DFT results

r²SCAN run on Ta2Sn4Pt2PSe15 (Cm), close pair (remark: doubtful: it includes the strain energy of another functional's geometry) finished: interaction energy of the pair (negative for attraction) = -0.149 eV
PBEsol run on triclinic Ba3Hf3As2P4 (P-1) finished: volume = 24.2 Å³ per atom
MACE-MPA-0 (machine-learned potential) run on tetragonal La2AuGe (P4/mmm) finished: elastic constant C44 = 16.30 GPa, Poisson's ratio (Hill average) = 0.432
r²SCAN run on tetragonal Y3AgCu2 (110) surface (P4/mmm), 4.9 Å film finished: work function = 3.20 eV
PBEsol+D3(BJ) run on Mg4SeTe3 (Amm2) (remark: doubtful: it includes the strain energy of another functional's geometry) finished: energy of formation = -0.83 eV per atom
HSE12s run on tetragonal TlCuSe (P4/nmm), free-standing 2D crystal, 2 layers finished: ionization potential = 3.34 eV
HSE06 run on orthorhombic La2Zr2BiSb (Fmm2) finished: computed band gap = 0.00 eV
r²SCAN run on orthorhombic TaPd2 (Immm), Ag_{Ta} center, 1 in 9 finished: density of states within about 0.4 eV of the Fermi level = 0.546 states/eV per atom
r²SCAN run on cubic CaAlF6 (Fm-3m) finished: density of states within about 0.2 eV of the Fermi level = 1.411 states/eV per atom
HSE06 run on YTlGeBr6 (P312), (11-20) surface, 10.8 Å film finished: mean distance to the nearest neighbour = 2.741 Å, distance between the film's outermost nuclei = 10.37 Å, shortest distance between two atoms = 2.479 Å
PBEsol run on trigonal CaMg5P4 (11-20) surface (P-3m1), 4.2 Å film finished: electron affinity = 3.16 eV
PBEsol run on Sr2ScSbO6, (010) thin film, about 11 Å thick finished: ionization potential = 6.08 eV
PBEsol+DMFT run on monoclinic SrMoGeO5 (C2/c), V_{O}^{0} center (site 1 of 3), 32-atom cell finished: largest lasting moment of a d shell in the paramagnet = 2.754 μB, largest instantaneous moment of a d shell = 2.951 μB
LDA run on orthorhombic HfZr2N (010) surface (Immm), 8.8 Å film finished: surface energy = 2.13 J/m²
BEEF-vdW run on rhombohedral Pt4Au4MgAg7 (R3m) (remark: doubtful: it includes the strain energy of another functional's geometry) finished: energy of mixing from PtAuAg2 and PtAuMg2 in the R-3m structure = -18.29 meV/atom
LDA run on orthorhombic MgVO3 (010) surface (Cmcm), 10.1 Å film finished: electron affinity = 3.92 eV
HSE06 run on UPO4Cl (Cmcm), (001) surface, 3.5 Å film finished: ionization potential = 7.19 eV
vdW-DF-cx run on rhombohedral VTi3C3N (R3m) (remark: doubtful: it includes the strain energy of another functional's geometry) finished: energy of formation = -1.15 eV per atom
SevenNet-l3i5+D3(BJ) (machine-learned potential) run on orthorhombic RbKPtTe2 (100) surface (Imm2), 8.0 Å film finished: surface energy = 0.71 J/m²
r²SCAN run on W2Se3Te, S_{Se} center (site 1 of 3) in a sheet, 8.33% S (remark: doubtful) finished: ionization potential = 5.35 eV
optB88-vdW run on hexagonal TaWS4 (P-6m2), V_{S}^{0} center (next to 3 W), 24-atom cell finished: density of states within about 0.4 eV of the Fermi level = 0.437 states/eV per atom
LDA run on hexagonal Zr2BTe (P6_3/mmc) finished: density of states within about 0.4 eV of the Fermi level = 0.456 states/eV per atom
r²SCAN run on monoclinic Nb6Mo (100) surface (C2/m), 10.2 Å film finished: density of states within about 0.2 eV of the Fermi level = 1.199 states/eV per atom
r²SCAN+SOC run on tetragonal TaPt6Ga (P4/mmm), V_{Ta}^{0} center, 32-atom cell, from the pure elements (remark: doubtful: it includes the strain energy of another functional's geometry) finished: defect formation energy = 3.11 eV
HSE06 run on rhombohedral SrMg2Cu2Sn2 (10-11) surface (R-3m), 11.5 Å film finished: computed band gap = 0.00 eV
HSE06 run on monoclinic VNbO4 (001) surface (P2/c), 5.0 Å film finished: ionization potential = 6.20 eV
HSE06 run on Zr5TiZn6 (Cmmm), neutral Ti-on-Zn antisite (next to 1 Ti, 6 Zn and 7 Zr), 36-atom cell finished: density of states within about 0.4 eV of the Fermi level = 0.507 states/eV per atom
LDA run on VSn2S2Se4 (Cm), sheet, 1 layer finished: work function = 5.74 eV
PBEsol run on cubic Laves phase TaCr2 finished: density of states within about 0.4 eV of the Fermi level = 1.053 states/eV per atom
r²SCAN run on tetragonal BaPtGa (100) surface (P4/nmm), 6.9 Å film finished: surface energy = 0.64 J/m²
BEEF-vdW run on tetragonal Y3Pd12In (P4/mmm), V_{Y}^{0} center (site 1 of 2), 32-atom cell finished: density of states within about 0.4 eV of the Fermi level = 0.711 states/eV per atom
HSE06 run on orthorhombic CoNi3Al4 (Cmmm), Zn_{Al} center, 6.25% Zn (remark: doubtful) finished: net spin moment of the cell = 7.593 μB